* w-BN (P63mc), at 8 GPa: PBEsol a-axis length 2.526 Å, cell length c 4.178 Å, theoretical density 3.571 g/cc, mean nearest-neighbour (NN) spacing 1.550 Å, d_min(N–first shell) 1.550 Å, distance from nitrogen to the furthest atom in its first coordination sphere 1.564 Å; vs measured: BN (wurtzite (B4), P63mc) at ambient pressure: a = 2.55, c = 4.215 Å (X-ray powder diffraction); BN (wurtzite, P63mc) at ambient pressure: density = 3.49 g/cm³ (296 K)
* δ′-NNb, -2.4% (0001) biaxial strain: PBEsol a-axis length 2.887 Å, cell length c 5.582 Å, theoretical density 8.810 g/cc, mean nearest-neighbour (NN) spacing 2.174 Å, d_min(N–first shell) 2.174 Å, distance from nitrogen to the furthest atom in its first coordination sphere 2.174 Å; vs measured: unstrained NNb (NaCl type, Fm-3m): density = 8.4 g/cm³; unstrained NNb (δ', anti-NiAs type, P63/mmc): a = 2.968, c = 5.549 Å (298 K)